Computed values

crystal; system; method; remark; aluminum-27 A-tensor principal value closest to zero [MHz]; principal ²⁷Al hyperfine coupling of second-largest magnitude [MHz]; largest-magnitude principal value of the ²⁷Al hyperfine tensor [MHz]
w-AlN; Vac_Al-Si_Al complex, charge -1, spin 1/2, about C1 symmetry, nucleus: Al with 4 N at 1.89 to 1.90 Å, 4.62 Å from the atom with the most spin; HSE06 hybrid DFT; the isotropic part lacks core polarization; 4.26; 4.28; 7.49
theta-Al2O3; Mg_Al-Hf_Al complex, charge +1, spin 1/2, on the Al site with 6 O at a mean 1.93 Å and the Al site with 6 O at a mean 1.93 Å, about C1 symmetry, nucleus: Al with 4 O at 1.73 to 1.83 Å, 1.83 Å from the atom with the most spin; HSE06 hybrid DFT; "HSE06, which gave the structure, may spread the hole too far; the isotropic part lacks core polarization"; -19.6; -23.3; -23.5